Calculated properties

According to r²SCAN, an In atom (bonded to 5 O; 2.60 Å from the defect) at an O vacancy (charge +2; the missing O was bonded to 2 In and 2 Zn; nearest metals Zn at 1.6 Å, Zn at 1.9 Å, In at 2.5 Å, In at 2.6 Å and Ga at 3.0 Å) in amorphous InGaZnO4 (cooled at 270 K/ps) (remark: such values missed their lab check, which had only other elements; a learned potential made the glass; includes a lasting rearrangement of the glass) has a quadrupole coupling C_Q of ¹¹⁵In of 240 MHz and a field-gradient asymmetry η of 0.78.